Relaxed structures from a DFT study of the aqueous equilibrium [Mg(C5H7O2)(H2O)4]⁺ ⇌ [Mg(C5H7O2)(OH)(H2O)3] + H⁺; ligand, in any protonation state: acetylacetonate

They can include metastable forms and fragments. Learned potentials proposed many of the starting structures.

A dissolved species (5 C, 14 H, 1 Mg and 6 O atoms, singlet), relaxed in B3LYP-D4 in a continuum of water:
26
pbc="F F F"
Mg 1.08 0.974 0.28
C -0.826 -2.462 2.211
C -0.542 -1.42 1.155
O 0.369 -0.57 1.423
C -1.286 -1.443 -0.045
C -1.132 -0.536 -1.115
C -2.008 -0.689 -2.335
O -0.292 0.423 -1.135
H -1.626 -3.155 1.92
H -1.103 -1.959 3.152
H 0.095 -3.035 2.411
H -2.04 -2.222 -0.153
H -1.372 -0.838 -3.223
H -2.572 0.245 -2.497
H -2.712 -1.527 -2.25
O -0.463 2.282 1.068
O 1.657 2.495 -1.13
O 2.454 1.665 1.514
O 2.457 -0.39 -0.693
H -1.21 2.47 0.479
H -0.19 3.146 1.416
H 2.112 3.266 -0.757
H 0.971 2.859 -1.711
H 2.564 1.196 2.351
H 2.228 -0.661 -1.596
H 3.385 -0.112 -0.739

A dissolved species (5 C, 12 H, 1 Mg and 5 O atoms, singlet), relaxed in B3LYP-D4 in a continuum of water:
23
pbc="F F F"
Mg -0.072 -1.432 -0.768
C 0.05 0.575 3.069
C -0.058 0.422 1.573
O 0.028 -0.771 1.118
C -0.243 1.566 0.774
C -0.362 1.556 -0.633
C -0.558 2.86 -1.364
O -0.317 0.501 -1.348
H 1.016 0.165 3.407
H -0.035 1.619 3.396
H -0.74 -0.024 3.553
H -0.3 2.53 1.278
H -1.501 2.819 -1.935
H -0.581 3.725 -0.689
H 0.256 2.992 -2.096
O 0.548 -3.324 -0.025
O -1.59 -2.257 -1.642
O 1.745 -1.41 -1.755
H -0.037 -4.074 -0.22
H -2.155 -1.683 -2.174
H 2.228 -2.213 -2.002
H 1.935 -0.753 -2.442
H 0.743 -3.39 0.923

A dissolved species (5 C, 16 H, 1 Mg and 7 O atoms, singlet), relaxed in B3LYP-D4 in a continuum of water:
29
pbc="F F F"
Mg -0.97 0.516 -1.4
C 1.432 -2.551 2.68
C 0.921 -1.507 1.712
O 0.091 -1.918 0.831
C 1.396 -0.185 1.849
C 1.055 0.96 1.09
C 1.731 2.268 1.44
O 0.223 1.001 0.134
H 0.576 -3 3.21
H 1.918 -3.362 2.113
H 2.142 -2.147 3.414
H 2.119 -0.022 2.648
H 0.961 3.019 1.681
H 2.43 2.18 2.282
H 2.275 2.638 0.555
O -2.081 -0.658 -0.046
O -2.337 2.081 -0.962
O -0.278 1.573 -2.942
O 0.21 -1.23 -1.75
O -2.299 -0.062 -3.095
H -2.705 -1.314 -0.39
H -1.367 -1.171 0.42
H -3.218 1.85 -0.63
H -2.486 2.745 -1.653
H 0.612 1.382 -3.265
H 1.097 -1.067 -2.104
H 0.343 -1.574 -0.827
H -1.615 0.506 -3.538
H -2.176 -0.953 -3.458

A dissolved species (5 C, 10 H, 1 Mg and 4 O atoms, singlet), relaxed in B3LYP-D4 in a continuum of water:
20
pbc="F F F"
Mg -0.064 0.157 -1.904
C 0.917 -2.512 1.297
C 0.55 -1.234 0.591
O 0.416 -1.308 -0.682
C 0.379 -0.053 1.342
C 0.042 1.212 0.819
C -0.104 2.383 1.755
O -0.157 1.452 -0.424
H 1.015 -2.383 2.382
H 0.148 -3.275 1.087
H 1.867 -2.892 0.886
H 0.522 -0.124 2.42
H 0.084 2.113 2.802
H -1.123 2.794 1.661
H 0.594 3.179 1.45
O 1.083 0.414 -3.392
O -1.977 -0.061 -2.52
H 0.747 0.786 -4.217
H -2.714 -0.308 -1.938
H -2.226 -0.342 -3.415

A dissolved species with 12 outer waters (5 C, 38 H, 1 Mg and 18 O atoms, singlet), relaxed in B3LYP-D4 in a continuum of water:
62
pbc="F F F"
Mg 0.202 -0.398 0.572
C -1.599 -3.421 3.196
C -1.296 -2.669 1.925
O -0.297 -1.875 1.95
C -2.104 -2.882 0.788
C -1.874 -2.33 -0.487
C -2.757 -2.738 -1.638
O -0.935 -1.501 -0.751
H -2.478 -4.071 3.102
H -1.761 -2.7 4.014
H -0.724 -4.031 3.473
H -2.936 -3.578 0.889
H -2.15 -3.276 -2.385
H -3.152 -1.837 -2.133
H -3.588 -3.381 -1.323
O -1.578 0.621 1.167
O 0.514 1.032 -0.952
O 1.369 0.602 1.892
O 1.842 -1.604 -0.056
H -2.099 1.063 0.447
H -1.348 1.322 1.813
H 0.89 1.935 -0.759
H -0.192 1.164 -1.623
H 1.627 0.016 2.622
H 1.63 -2.178 -0.807
H 2.711 -1.186 -0.279
O -2.258 4.451 -0.436
H -2.985 4.962 -0.049
H -1.521 4.515 0.22
O -0.119 4.514 1.284
H -0.159 3.781 1.959
H 0.082 5.325 1.775
O -0.227 2.362 2.849
H 0.478 1.674 2.54
H -0.218 2.364 3.817
O -2.96 1.81 -0.843
H -2.73 2.762 -0.715
H -2.471 1.54 -1.648
O -0.18 -3.752 -4.588
H -0.104 -2.893 -4.106
H 0.275 -4.392 -4.02
O 1.708 3.381 -0.462
H 1.135 3.859 0.18
H 2.414 2.952 0.077
O 1.474 -1.61 3.982
H 2.194 -2.232 3.801
H 0.799 -1.794 3.279
O 4.151 -0.3 -0.678
H 4.987 -0.71 -0.413
H 4.022 0.483 -0.077
O 3.431 1.749 0.92
H 2.625 1.279 1.371
H 4.009 2.052 1.636
O 2.346 0.129 -2.851
H 1.747 0.51 -2.17
H 3.119 -0.147 -2.322
O -1.354 1.084 -3.036
H -0.948 0.229 -3.322
H -1.164 1.72 -3.742
O -0.039 -1.328 -3.295
H -0.351 -1.442 -2.358
H 0.877 -0.983 -3.216
